DFT results

Crystal, System, Method, Remark, "E(+4/+3) − Ev, orthorhombic Hf₀.₅Zr₀.₅O₂ [eV]"
oxygen-vacancy–sulfur complex near the interface of o-Hf₀.₅Zr₀.₅O₂(100) grown on a-SiO₂, "d = 0.3 Å from interface 1, in the o-Hf₀.₅Zr₀.₅O₂ region", TASK, one site in one model; a metastable level in HSE06; the defect moves or rebonds away from this site; includes a wider rearrangement of the stack; its depth differs with its charge; the same calculation in HSE06 missed its lab check, 3.00